Simulation summary

Calculations on gaseous NH3 (name: ammonia) with binary-encounter-Bethe (BEB) theory on Hartree-Fock orbitals with an ωB97M-V threshold (remark: not checked against measurements) yield an electron-impact ionization rate constant (Maxwellian EEDF, Te = 2 eV) of 5.7e-17 m³/s, an electron-impact ionization rate constant (Maxwellian EEDF, Te = 3 eV) of 5e-16 m³/s, an electron-impact ionization rate constant (Maxwellian EEDF, Te = 5 eV) of 3.5e-15 m³/s and an electron-impact ionization rate constant (Maxwellian EEDF, Te = 10 eV) of 1.9e-14 m³/s.

Calculations on gaseous InCl2(NEtMe) (name: dichloro(ethylmethylamido)indium) with binary-encounter-Bethe (BEB) theory on Hartree-Fock orbitals with an ωB97M-V threshold (remark: not checked against measurements) yield an electron-impact ionization rate constant (Maxwellian EEDF, Te = 2 eV) of 4.7e-16 m³/s, an electron-impact ionization rate constant (Maxwellian EEDF, Te = 3 eV) of 3.7e-15 m³/s, an electron-impact ionization rate constant (Maxwellian EEDF, Te = 5 eV) of 2.4e-14 m³/s and an electron-impact ionization rate constant (Maxwellian EEDF, Te = 10 eV) of 1.3e-13 m³/s.

With binary-encounter-Bethe (BEB) theory on Hartree-Fock orbitals with an ωB97M-V threshold, we obtain for gaseous FeCp2 (name: bis(cyclopentadienyl)iron) (remark: not checked against measurements; its ionization threshold is unsure; Hartree-Fock's electronic state may differ from DFT's; may be too high, from the shift of the highest orbital) an electron-impact ionization rate constant (Maxwellian EEDF, Te = 2 eV) of 4.8e-15 m³/s, an electron-impact ionization rate constant (Maxwellian EEDF, Te = 3 eV) of 2e-14 m³/s, an electron-impact ionization rate constant (Maxwellian EEDF, Te = 5 eV) of 7.4e-14 m³/s and an electron-impact ionization rate constant (Maxwellian EEDF, Te = 10 eV) of 2.6e-13 m³/s.

With binary-encounter-Bethe (BEB) theory on Hartree-Fock orbitals with an ωB97M-V threshold, we obtain for gaseous Al(C5Me5) (name: (pentamethylcyclopentadienyl)aluminium) (remark: not checked against measurements) an electron-impact ionization rate constant (Maxwellian EEDF, Te = 2 eV) of 1.9e-15 m³/s, an electron-impact ionization rate constant (Maxwellian EEDF, Te = 3 eV) of 1e-14 m³/s, an electron-impact ionization rate constant (Maxwellian EEDF, Te = 5 eV) of 4.9e-14 m³/s and an electron-impact ionization rate constant (Maxwellian EEDF, Te = 10 eV) of 2.1e-13 m³/s.

With binary-encounter-Bethe (BEB) theory on Hartree-Fock orbitals with an ωB97M-V threshold, we obtain for gaseous Zr(NMe2)2(OH) (name: bis(dimethylamido)(hydroxo)zirconium) (remark: not checked against measurements; Hartree-Fock's electronic state may differ from DFT's) an electron-impact ionization rate constant (Maxwellian EEDF, Te = 2 eV) of 1.9e-15 m³/s, an electron-impact ionization rate constant (Maxwellian EEDF, Te = 3 eV) of 8.5e-15 m³/s, an electron-impact ionization rate constant (Maxwellian EEDF, Te = 5 eV) of 3.8e-14 m³/s and an electron-impact ionization rate constant (Maxwellian EEDF, Te = 10 eV) of 1.6e-13 m³/s.

Calculations on gaseous Ir(acac)(chd) (name: (acetylacetonato)(1,3-cyclohexadiene)iridium) with binary-encounter-Bethe (BEB) theory on Hartree-Fock orbitals with an ωB97M-V threshold (remark: not checked against measurements; Hartree-Fock's electronic state may differ from DFT's) yield an electron-impact ionization rate constant (Maxwellian EEDF, Te = 2 eV) of 1.5e-15 m³/s, an electron-impact ionization rate constant (Maxwellian EEDF, Te = 3 eV) of 9.1e-15 m³/s, an electron-impact ionization rate constant (Maxwellian EEDF, Te = 5 eV) of 5e-14 m³/s and an electron-impact ionization rate constant (Maxwellian EEDF, Te = 10 eV) of 2.4e-13 m³/s.

With binary-encounter-Bethe (BEB) theory on Hartree-Fock orbitals with an ωB97M-V threshold, we obtain for gaseous Al(nPr)Cl (name: chloro(propyl)aluminium) (remark: not checked against measurements) an electron-impact ionization rate constant (Maxwellian EEDF, Te = 2 eV) of 6.6e-16 m³/s, an electron-impact ionization rate constant (Maxwellian EEDF, Te = 3 eV) of 4e-15 m³/s, an electron-impact ionization rate constant (Maxwellian EEDF, Te = 5 eV) of 2.2e-14 m³/s and an electron-impact ionization rate constant (Maxwellian EEDF, Te = 10 eV) of 1.1e-13 m³/s.

Calculations on gaseous Si(OH)2(OEt)2 (name: diethoxydihydroxysilane) with binary-encounter-Bethe (BEB) theory on Hartree-Fock orbitals with an ωB97M-V threshold (remark: not checked against measurements) yield an electron-impact ionization rate constant (Maxwellian EEDF, Te = 2 eV) of 1.7e-16 m³/s, an electron-impact ionization rate constant (Maxwellian EEDF, Te = 3 eV) of 1.9e-15 m³/s, an electron-impact ionization rate constant (Maxwellian EEDF, Te = 5 eV) of 1.6e-14 m³/s and an electron-impact ionization rate constant (Maxwellian EEDF, Te = 10 eV) of 1e-13 m³/s.

Calculations on gaseous InCl2(SMe) (name: dichloro(methanethiolato)indium) with binary-encounter-Bethe (BEB) theory on Hartree-Fock orbitals with an ωB97M-V threshold (remark: not checked against measurements) yield an electron-impact ionization rate constant (Maxwellian EEDF, Te = 2 eV) of 3.6e-16 m³/s, an electron-impact ionization rate constant (Maxwellian EEDF, Te = 3 eV) of 3.2e-15 m³/s, an electron-impact ionization rate constant (Maxwellian EEDF, Te = 5 eV) of 2.1e-14 m³/s and an electron-impact ionization rate constant (Maxwellian EEDF, Te = 10 eV) of 1.1e-13 m³/s.

Calculations on gaseous TaCl5(CO) (name: carbonylpentachlorotantalum) with binary-encounter-Bethe (BEB) theory on Hartree-Fock orbitals with an ωB97M-V threshold (remark: not checked against measurements; its ionization threshold is unsure; Hartree-Fock's electronic state may differ from DFT's) yield an electron-impact ionization rate constant (Maxwellian EEDF, Te = 2 eV) of 2.3e-16 m³/s, an electron-impact ionization rate constant (Maxwellian EEDF, Te = 3 eV) of 2.6e-15 m³/s, an electron-impact ionization rate constant (Maxwellian EEDF, Te = 5 eV) of 2.1e-14 m³/s and an electron-impact ionization rate constant (Maxwellian EEDF, Te = 10 eV) of 1.3e-13 m³/s.

With binary-encounter-Bethe (BEB) theory on Hartree-Fock orbitals with an ωB97M-V threshold, we obtain for gaseous SiHF2 (name: difluorosilyl radical) (remark: not checked against measurements) an electron-impact ionization rate constant (Maxwellian EEDF, Te = 2 eV) of 9.9e-17 m³/s, an electron-impact ionization rate constant (Maxwellian EEDF, Te = 3 eV) of 7.1e-16 m³/s, an electron-impact ionization rate constant (Maxwellian EEDF, Te = 5 eV) of 4.6e-15 m³/s and an electron-impact ionization rate constant (Maxwellian EEDF, Te = 10 eV) of 2.6e-14 m³/s.

Calculations on gaseous ZnEt(SiMe3) (name: ethyl(trimethylsilyl)zinc) with binary-encounter-Bethe (BEB) theory on Hartree-Fock orbitals with an ωB97M-V threshold (remark: not checked against measurements) yield an electron-impact ionization rate constant (Maxwellian EEDF, Te = 2 eV) of 7.5e-16 m³/s, an electron-impact ionization rate constant (Maxwellian EEDF, Te = 3 eV) of 5.1e-15 m³/s, an electron-impact ionization rate constant (Maxwellian EEDF, Te = 5 eV) of 3e-14 m³/s and an electron-impact ionization rate constant (Maxwellian EEDF, Te = 10 eV) of 1.5e-13 m³/s.

Calculations on gaseous TiH4 (name: titanium tetrahydride) with binary-encounter-Bethe (BEB) theory on Hartree-Fock orbitals with an ωB97M-V threshold (remark: not checked against measurements; Hartree-Fock's electronic state may differ from DFT's) yield an electron-impact ionization rate constant (Maxwellian EEDF, Te = 2 eV) of 1.7e-16 m³/s, an electron-impact ionization rate constant (Maxwellian EEDF, Te = 3 eV) of 1.5e-15 m³/s, an electron-impact ionization rate constant (Maxwellian EEDF, Te = 5 eV) of 1e-14 m³/s and an electron-impact ionization rate constant (Maxwellian EEDF, Te = 10 eV) of 4.9e-14 m³/s.

Calculations on gaseous CO2 (name: carbon dioxide) with binary-encounter-Bethe (BEB) theory on Hartree-Fock orbitals with an ωB97M-V threshold (remark: not checked against measurements) yield an electron-impact ionization rate constant (Maxwellian EEDF, Te = 2 eV) of 1.4e-17 m³/s, an electron-impact ionization rate constant (Maxwellian EEDF, Te = 3 eV) of 2e-16 m³/s, an electron-impact ionization rate constant (Maxwellian EEDF, Te = 5 eV) of 2.1e-15 m³/s and an electron-impact ionization rate constant (Maxwellian EEDF, Te = 10 eV) of 1.6e-14 m³/s.

With binary-encounter-Bethe (BEB) theory on Hartree-Fock orbitals with an ωB97M-V threshold, we obtain for gaseous Ir(MeCp)2 (name: bis(methylcyclopentadienyl)iridium) (remark: not checked against measurements; Hartree-Fock's electronic state may differ from DFT's) an electron-impact ionization rate constant (Maxwellian EEDF, Te = 2 eV) of 3.6e-15 m³/s, an electron-impact ionization rate constant (Maxwellian EEDF, Te = 3 eV) of 1.5e-14 m³/s, an electron-impact ionization rate constant (Maxwellian EEDF, Te = 5 eV) of 6.3e-14 m³/s and an electron-impact ionization rate constant (Maxwellian EEDF, Te = 10 eV) of 2.6e-13 m³/s.

Calculations on gaseous SiH3(vinyl) (name: vinylsilane) with binary-encounter-Bethe (BEB) theory on Hartree-Fock orbitals with an ωB97M-V threshold (remark: not checked against measurements) yield an electron-impact ionization rate constant (Maxwellian EEDF, Te = 2 eV) of 1.8e-16 m³/s, an electron-impact ionization rate constant (Maxwellian EEDF, Te = 3 eV) of 1.7e-15 m³/s, an electron-impact ionization rate constant (Maxwellian EEDF, Te = 5 eV) of 1.2e-14 m³/s and an electron-impact ionization rate constant (Maxwellian EEDF, Te = 10 eV) of 6.3e-14 m³/s.